Computed values

1. monoclinic Sr2CaPtO6 (space group P21/c): r2SCAN rms displacement at 298 K (Sr, a) 0.095 Å, rms displacement at 298 K (Sr, b) 0.095 Å, rms displacement at 298 K (Sr, c) 0.093 Å, rms displacement at 298 K (Ca, a) 0.074 Å, rms displacement at 298 K (Ca, b) 0.073 Å, rms displacement at 298 K (Ca, c) 0.074 Å
2. CsCl-type RhZn: r2SCAN vibrational free energy (50 K) 31 meV/atom, vibrational free energy (100 K) 28 meV/atom, vibrational free energy (200 K) 10 meV/atom, vibrational free energy (298 K) -19 meV/atom, vibrational free energy (600 K) -150 meV/atom, vibrational free energy (1000 K) -384 meV/atom
3. triclinic MgAl2Si6O16 (space group P1), n-type conduction: HSE06 + SOC Seebeck coefficient at 600 K (doping 1e+18 per cm³) -501 μV/K, Seebeck coefficient at 600 K (doping 1e+19 per cm³) -306 μV/K, Seebeck coefficient at 600 K (doping 1e+20 per cm³) -130 μV/K
4. monoclinic (C6H8N4)I2 (space group C2/m): r²SCAN+rVV10 (remark: without LO-TO splitting) top optical phonon 3338 cm⁻¹
5. trigonal ScAlIrO6 (space group P-31c), temp. 600 K: r2SCAN cubic forces at classical thermal displacements percent of harmonic 19, four phonon percent of heat carrying phonons scattering 5, tunnelling percent of conductivity 8
6. delafossite AgFeO2 (space group R-3m): r²SCAN+U and HSE06 highest polar longitudinal frequency 651 cm-1
7. orthorhombic Al5O3N3 (space group Pmm2): r2SCAN highest polar longitudinal frequency 1083 cm-1
8. monoclinic MgV3O8 (space group C2/c): r²SCAN+U energy of formation -2.52 eV per atom